Formula; Space group; Method; Result
TiIn2ZnO6(012) surface; Pmmn; DFT-r2SCAN; E_surf 1.07 J/m²
Be4ZnSe5; C2; r²SCAN+rVV10; "shear modulus 50 GPa; Young's modulus E 123 GPa"
NbV2O6; P21; DFT-r2SCAN; K_0 228 GPa
α-lithium metaaluminate; -; GW (G0W0 from r²SCAN); calculated energy gap 10.10 eV